First-principles data

| crystal | symmetry | system | theory | relative energy of the zinc-blende form by the RPA [meV per atom] | absolute RPA energy difference from the zinc-blende form [meV per atom] |
|---|---|---|---|---|---|
| wurtzite LiBr | P63mc | - | the RPA on a second structure type (on r²SCAN's orbitals) | 7 | 7 |
| AgAt | Fm-3m | type: zinc blende | the RPA on a second structure type (on r²SCAN's orbitals) | 8 | 8 |